DFT results

| Compound | Symmetry | System | Functional | Remark | Net magnetic moment [μB/atom] | expt. |
|---|---|---|---|---|---|---|
| HfVS2Se2 | C2/m | sheet, 2 layers | MVS | - | 0.2 | - |
| FePt2Ni6 | C2/m | (100) slab, 7.7 Å slab | DFT-r2SCAN | - | 1.0 | - |
| MnBiO4 | I41/amd | (110) slab, 10.2 Å slab | r2SCAN+rVV10 | - | 0.3 | - |
| TaCoNi | I4mm | - | DFT (LDA) | - | 0.0 | - |
| CsCuF3 | P4/mbm | (101) slab, 8.4 Å slab | r2SCAN+D3(BJ) | - | 0.2 | - |
| Zr3VTe8 | R-3m | - | HSE06+D3(BJ) | - | 0.1 | - |
| LiFeCl4 | I-4 | (100) surface, 11.1 Å film | DFT (LDA) | - | 0.8 | - |
| GdP | Fm-3m | - | LDA (VWN) | - | 3.5 | - |
| RhNi3 | Pm-3m | (111) slab, 4.1 Å slab | PBEsol+SOC | - | 0.8 | - |
| Sr2Mn3As2O2 | I4/mmm | (100) slab, 5.8 Å slab | DFT-r2SCAN | - | 1.4 | - |
| Nb2Co3Zn2 | R-3m | (0001) slab, 6.3 Å slab | BLYP | - | 0.0 | - |
| L12 PtNi3 | Pm-3m | (311) surface, 5.4 Å film | HISS | - | 0.8 | - |
| ZrMnGe2 | P4/nmm | (100) surface, 11.2 Å film | r2SCAN+rVV10 | - | 0.8 | - |
| MnFe2Co3Ni4 | Pmm2 | - | DFT-PBEsol | doubtful | 1.0 | - |
| IrRh3 | - | slab cut parallel to the (111) plane, thickness ~11 Å, Co replacing the outermost Ir atoms | DFT (LDA) | - | 0.2 | - |
| Sc2CoGa | Fm-3m | (110) slab, 4.5 Å slab | SOGGA | not the ground state | 0.0 | - |
| D019 Fe3Ge | - | (10-10) slab, 8.8 Å slab | DFT-r2SCAN | - | 1.8 | - |
| WCoRh | Imm2 | - | HSE12s | - | 0.7 | - |
| CoPtO3 | Cmmm | - | DFT-HSE06 | - | 0.4 | - |
| MnNi6Ga | P-6m2 | - | rev-vdW-DF2 | - | 0.6 | - |
| AuCoF6 | P-1 | - | LDA+U | - | 0.5 | - |
| Ca2VO4 | Pbam | (010) slab, 9.2 Å slab | r2SCAN+D3(BJ)-ATM | - | 0.1 | - |
| Fe2Co | I4/mmm | (110) surface, 9.9 Å film | DFT-r2SCAN | - | 2.5 | - |
| L21 DyAg2In | - | - | PBEsol+SOC | - | 1.2 | - |
| Co2PtNi2 | - | (110) film, about 7 Å thick (on the ordered crystal's own axes) | DFT-HSE06 | doubtful: the cells may be in different spin or electronic states, so their differences needn't come from the stated change | 1.2 | - |
| MnBSi | P21/m | (010) slab, 4.3 Å slab | DFT-r2SCAN | doubtful | 0.4 | - |
| LiUO3 | R3c | (11-20) slab, 5.4 Å slab | DFT-r2SCAN | - | 0.2 | - |
| Ni3Cu | R-3m | (11-20) slab, 7.4 Å slab | BEEF-vdW | - | 0.4 | - |
| Sc5CoAg4 | P4/mmm | - | DFT-r2SCAN | - | 0.1 | - |
| TiMnIrGe | F-43m | (110) slab, 8.4 Å slab | HISS | - | 0.5 | - |
| Pu3Ga | Pm-3m | - | DFT-PBEsol | not the ground state | 4.0 | - |
| MnCo2Ge | I4/mmm | - | DFT-r2SCAN | - | 1.3 | MnCo2Ge (Fm-3m): saturation moment per atom 1.27 μB (low temperature compared to Tc, SQUID magnetometry) |